Computed values

[SevenNet-l3i5 (machine-learned potential)] C3Si2 in R3m, neutral C vacancy (site 1 of 6), 40-atom cell, Si-rich: defect formation energy = 2.7 eV
[r2SCAN meta-GGA] V₂Si₃C₅ in P3m1, neutral carbon-on-silicon antisite (site 3 of 3), 40-atom cell, from the pure elements (remark: doubtful: it includes the strain energy of another functional's geometry): defect formation energy = 4.3 eV
[SevenNet-l3i5 (machine-learned potential)] WMoN2 in Imm2, neutral N interstitial, 32-atom cell, from the pure elements: defect formation energy = 1.7 eV
[SevenNet-0 (machine-learned potential)] beta-NaFeO2-type LiGaS₂, neutral vacancy on the sulfur sublattice (site 2 of 2), 32-atom cell, from the pure elements: defect formation energy = 2.6 eV
[PBE+D3(BJ)] La2C3 in I-43d, neutral C vacancy, 40-atom cell, La-rich (remark: doubtful: it includes the strain energy of another functional's geometry): defect formation energy = 0.8 eV
[PET-MAD-S 1.6 (machine-learned potential)] ZrTiN₂ in P4/mmm, neutral vacancy on the titanium sublattice, 32-atom cell, from the pure elements: defect formation energy = 2.4 eV
[vdW-DF] tetragonal BaTiO₃, neutral vacancy on the barium sublattice, 30-atom cell, from the pure elements (remark: doubtful: it includes the strain energy of another functional's geometry): defect formation energy = 8.9 eV
[DFT (PBEsol)] Na₃SbO₃ in I4̄3m, neutral vacancy on the antimony sublattice, 28-atom cell, from the pure elements: defect formation energy = 8.1 eV
[DFT (PBEsol)] Cd₂SSe in P3m1, neutral vacancy on the cadmium sublattice (site 3 of 6), 36-atom cell, from the pure elements: defect formation energy = 3.4 eV
[vdW-DF-C09] LaB4C2 in Amm2, neutral C vacancy, 28-atom cell, from the pure elements (remark: doubtful: it includes the strain energy of another functional's geometry): defect formation energy = -0.1 eV
[PET-MAD-S 1.6 (machine-learned potential)] Si₃C in P3m1, neutral vacancy on the silicon sublattice (site 8 of 9), 36-atom cell, C-rich: defect formation energy = 0.0 eV
[PBE+D3(BJ)] Bi2O2S in P-3m1, neutral Bi vacancy, 30-atom cell, from the pure elements: defect formation energy = 5.1 eV
[PET-OMat-S (machine-learned potential)] zinc-blende InAs in F-43m, neutral In interstitial, 32-atom cell, As-rich: defect formation energy = 2.4 eV
[DFT (PBEsol)] Ti2CN in Amm2, neutral N vacancy (site 2 of 3), 24-atom cell, from the pure elements: defect formation energy = 3.0 eV
[DFT (PBE)] CsRbClI in P4mm, neutral chlorine-on-iodine antisite, 32-atom cell, from the pure elements: defect formation energy = -0.7 eV
[PBE+D3(BJ)] TiSnS₄ in P3̄m1, neutral vacancy on the sulfur sublattice (next to 3 Sn), 24-atom cell, from the pure elements: defect formation energy = 1.8 eV
[DFT (PBEsol)] zinc-blende InN, neutral vacancy on the nitrogen sublattice, 32-atom cell, In-rich: defect formation energy = 1.4 eV
[rVV10] WMoSTe₃ in P3m1, neutral sulfur-on-tungsten antisite, 24-atom cell, from the pure elements: defect formation energy = 3.5 eV
[DFT-LDA] AlB₃N₄ in Pm, neutral vacancy on the nitrogen sublattice (site 3 of 4), 32-atom cell, from the pure elements (remark: doubtful: it includes the strain energy of another functional's geometry): defect formation energy = 5.3 eV
[r²SCAN+SOC] Ta₃WMo₂ in Amm2, neutral tungsten-on-tantalum antisite (next to 4 Mo, 6 Ta and 4 W), 24-atom cell, from the pure elements (remark: doubtful: it includes the strain energy of another functional's geometry): defect formation energy = 0.0 eV
[DFT-LDA] NiSi₂ in Fm3̄m, neutral vacancy on the nickel sublattice, 24-atom cell, Si-rich (remark: doubtful: it includes the strain energy of another functional's geometry): defect formation energy = 1.4 eV
[DFT-LDA] WMo₂Si₆ in C222, neutral molybdenum-on-tungsten antisite, 36-atom cell, from the pure elements: defect formation energy = -0.6 eV
[r2SCAN meta-GGA] ZrNbW₂N₄ in Pmm2, neutral hydrogen interstitial, 32-atom cell, from the pure elements (remark: doubtful: it includes the strain energy of another functional's geometry): defect formation energy = 1.6 eV
[SevenNet-0 (machine-learned potential)] MgZnO₂ in Cmmm, neutral vacancy on the oxygen sublattice (site 2 of 2), 32-atom cell, from the pure elements: defect formation energy = 5.2 eV